Computed values

| crystal | symmetry | system | functional | remark | result |
|---|---|---|---|---|---|
| OSG network (SiCOH) of composition Si30C10O55H30 with a third as many CH3 groups as silicon atoms | - | reaction Si-CH3 + H2 → Si-H + CH4 of one molecule with one Si-CH3 bond, at one 1.83 Å bond picked for a low product, with the attacked Si bonded to 3 O and 1 C, and the leaving C to 3 H and 1 Si at angles of 110°, 111° and 112° to the bond, in the product | r2SCAN+rVV10 | the glass is a bond-switching model | Si–H attack distance (target atom to the attacking atom of the molecule) 1.46 Å |
| substitutional Rh on the Zr site in amorphous Ru50Zr50 | - | avg. over sites | PBEsol on r2SCAN geometries | not checked against measurements; a learned potential made the glass; some hops end in hardly any well; only 1 site gave a value; sites were chosen for an easy hop of the host's atom | vacancy exchange barrier with a neighboring Zr vacancy 0.45 eV |
| low-density a-InGaZnO4 model with ρ = 5.24 g·cm⁻³ | - | O atom (bonded to 1 In and 3 Zn; to 2 In and 2 Zn without the defect; 3.93 Å from the defect) at an O vacancy (charge +2; the missing O was bonded to 1 In, 1 Ga and 1 Zn; nearest metals In at 2.2 Å, Zn at 2.2 Å, Ga at 2.8 Å, Zn at 3.1 Å and In at 3.5 Å) | HSE06 on r2SCAN geometries | such values missed their lab check; a learned potential made the glass; includes a lasting rearrangement of the glass | ¹⁷O C_Q -3.43 MHz |
| second intermediate in the aqueous cleavage of the Si-O bond of SiF3-OPO(OH)2 (a cluster model of phosphosilicate glass) by water | - | 3 further explicit waters, in pure water, associative path; at this point: adduct | B3LYP-D4/C-PCM | - | d(Si–O) for the bond to the leaving group 1.765 Å |
| gas-phase ion-pair formation e⁻ + Si(nPr)F2 → SiF2⁻ + nPr⁺ (rearranged) + e⁻ | - | - | B2GP-PLYP-D3(BJ)//ωB97X-D3(BJ) | not checked against measurements | thermochemical onset at 0 K 8.56 eV |
| (0001) surface of β-Si3N4 covered by 6.0 NH2 and 6.0 NH per nm² | - | reaction N-H* + SiMe3Cl → N-SiMe3* + HCl (first ligand exchange), 1.50 nm² simulation cell | r2SCAN+rVV10 | not checked against measurements | E_ads before reaction (negative = bound) -0.44 eV; energy change on going from the separated reactants to the separated products 0.34 eV; pre-desorption reaction energy, from separated reactants to adsorbed products 0.20 eV; E_des of the gaseous product 0.13 eV |
| hydroxylated monoclinic ZrO2(-111), with 4.5 bridging OH per nm² | - | tetrakis(dimethylamido)hafnium adsorbed on a full inhibitor layer of butanal (bound by butanal + H* → C4H9O*; 3.0 per nm²), less one molecule per cell,, 1.33 nm² cell | transition-state theory on r2SCAN+rVV10 | not checked against measurements; with estimated vibrations | Arrhenius desorption activation energy of the intact molecule at 250 °C 1.99 eV; log10 of the prefactor of molecular desorption in s⁻¹ at 250 °C 25.1; log10 of the molecular desorption rate constant in s⁻¹ at 150 °C 1.4; log10 of the molecular desorption rate constant in s⁻¹ at 250 °C 6.0; log10 of the molecular desorption rate constant in s⁻¹ at 350 °C 9.0 |
| (-111)-oriented monoclinic HfO2 after surface hydroxylation (2.3 × 10¹⁴ terminal and 2.3 × 10¹⁴ bridging OH groups/cm²) | - | surface Hf atom (bonded to 6 O, and to O of the adsorbate; 1.7 Å below the adsorbate-free surface's top heavy atom) beside adsorbed atomic O, surface coverage 0.76 nm⁻² | r2SCAN ΔSCF on r2SCAN+rVV10 geometries | its lab check passed, but had no case like this; its calibration, in a metal, may not carry over; less sure for a transition metal in a compound | Hf 4f7/2 core-level binding energy (CLBE, from the surface's pre-adsorption vacuum level, aligned to one measured peak) 21.38 eV |
| Ta | No. 229 | interstitial hydrogen (H_i) diffusion, tunneling neglected, 1 bar H2, assuming a dilute solution and no compound formation | r2SCAN+rVV10 + harmonic transition-state theory on rescaled r2SCAN geometries and vibrations | the same calculation in r2SCAN missed its lab check on activation energies; beyond the dilute limit, so only a formal value | log10 P (permeability in atoms/m/s, T = 100 °C) 23.1; log10 P (permeability in atoms/m/s, T = 400 °C) 21.4; log10 P (permeability in atoms/m/s, T = 800 °C) 20.6 |
| α-As2Se3 | - | chlorine at an interstitial site, using elemental reference phases for the atomic chemical potentials | r2SCAN+rVV10 with HSE06 band edges | a lower state may be missing; not converged with the cell's size; not checked against measurements | formation energy (EF = Eg/2) 0.28 eV; most stable charge state with the Fermi level at midgap -1 e |
| clean Ru(0001) surface | - | O atom (in C5H7O2; bonded to C, and to Ru of the surface; O-C 1.25 Å, O-surface Ru 2.13 Å) of the adsorbed product of the step Cu(acac)2 → Cu(acac)* + acac*, surface coverage 0.99 nm⁻² | RPBE ΔSCF on r2SCAN+rVV10 geometries | not checked against measurements; the product may have lower forms | O 1s BE shift from O with 2 bonded H neighbors in H2O vapor (WF of the adsorbate-free surface added) -3.81 eV |
| O-atom loss on electron ionization of gaseous RhOBr (products: RhBr⁺ + O + 2 e⁻) | - | - | B2GP-PLYP-D3(BJ)//ωB97X-D3(BJ) | not checked against measurements | thermochemical onset at 0 K 12.78 eV |
| N interstitial at the Σ5 (210)[001] symmetric tilt GB of L12 Al3Sc | - | 0.89 solute atoms/nm² | LAK + Landauer transport | the same calculation in r2SCAN missed its lab check on pure metals' clean boundaries; may not be converged | excess specific resistance relative to the clean boundary 0.050 fΩ m²; specific resistance (resistance × area) 1.61 fΩ m²; 1 − T̄ (T̄ = mean electron transmission probability) 48.0 %; areal Landauer conductance 0.2987 ×10¹⁵ S/m² |
| GaSb | - | copper dopant on a gallium site | DD-RSH-CAM | an unsure finite-size correction; spin-orbit coupling matters here, and is left out; may be too deep; less sure for a partly filled d or f shell; a charge may not be stable; this method missed its lab check | (0/−) defect level above the top of the valence band 0.19 eV; (0/−) defect level below the bottom of the conduction band 0.82 eV; (−/2−) defect level above the top of the valence band 0.36 eV; (−/2−) defect level below the bottom of the conduction band 0.65 eV |
| amorphous In-Ga-Zn oxide (In:Ga:Zn = 2:2:1) | - | In atom (bonded to 5 O at 2.06 to 2.40 Å), defect-free, quenched sample 3 | r2SCAN with semicore states | such values missed their lab check, which had only other elements; a learned potential made the glass | QCC C_Q for In-115 -330 MHz |
| TiRe | Pm-3m | r2SCAN structure | LAK | - | ⟨vF⟩ 7.33 ×10⁵ m/s |
| amorphous InGaO_x (In/Ga = 1/2) | - | Ga atom (bonded to 4 O at 1.79 to 1.93 Å), quenched structure 2, no defects | LAK on r2SCAN geometries | such values missed their lab check; a learned potential made the glass | ⁷¹Ga QCC (C_Q) 24.1 MHz |
| MnP-type NiSi with Ti substituted on Si sites at the (011) twin boundary | - | solute replacing Si at 0.9 Å from the GB plane, coverage of 1 atom per 0.66 nm² | r²SCAN | not checked against measurements | ΔE_seg from a substitutional site in bulk NiSi (negative = attractive) 0.05 eV |
| the aqueous cleavage of the Ge-O bond of GeF3-OSiH3 (a cluster model of SiGe's oxide) by HF | - | 3 further explicit waters, etchant at 1 mol/L, associative path | PBE0-D3(BJ)/SMD//B3LYP-D4 | this method missed its lab check; the change with temperature is unreliable | log10 of the Eyring rate constant per bond (s⁻¹) at 80 °C and 1 M etchant 6.3 |
| isolated B⁰–Fe⁰ atom pair | - | energies in the center-of-mass system, collision at zero impact parameter, lowest state found | scalar-relativistic PBE0 | not checked against measurements | distance of closest approach at 1 eV 1.289 Å; distance of closest approach at 3 eV 1.209 Å; distance of closest approach at 10 eV 1.057 Å; distance of closest approach at 30 eV 0.881 Å; distance of closest approach at 100 eV 0.676 Å; distance of closest approach at 300 eV 0.4957 Å |
| gas-phase ion-pair formation e⁻ + TiCp(NH2) → Ti(NH2)⁺ + Cp⁻ + e⁻ | - | - | CCSD(T)//ωB97X-D3(BJ) | not checked against measurements | thermochemical onset at 0 K 9.16 eV |
| Au | No. 225 | stretched along [111], otherwise unconstrained | RPBE | not checked against measurements; in r2SCAN an instability sets in before the peak | ε_eng at peak tensile stress 15 % |
| transition state of the gas-phase silylation Mo(N(CH3)2)4 + SiH4 → Mo(N(CH3)2)3(SiH3) + HN(CH3)2 | - | reaction path with 2S+1 = 1 | ωB97X-V | - | bond-breaking Mo···N distance 2.07 Å; Mayer bond order (MBO) of the Mo–N bond being broken 0.58; bond-breaking H···Si distance 1.81 Å; Mayer bond order (MBO) of the H–Si bond being broken 0.52; Mo···Si separation in the nascent bond 3.04 Å; Mayer bond order of the developing molybdenum–silicon bond 0.41 |
| Si(100)-(2×1) with one OH and one H on each dimer, all OH on the same side of the dimer row | - | etch step (*Si)2(*SiH)Si(OH) + HBr(g) → (*Si)2SiBr(OH) + *SiH2 (HBr breaking the Si-Si dimer bond), in-plane supercell area: 1.18 nm2 | rev-vdW-DF2//r2SCAN+rVV10 | r2SCAN+rVV10 missed its lab check on barriers | activation energy from the adsorbed state 0.95 eV; energy of the transition state relative to the isolated reactants 0.47 eV; Eb,rev 1.40 eV |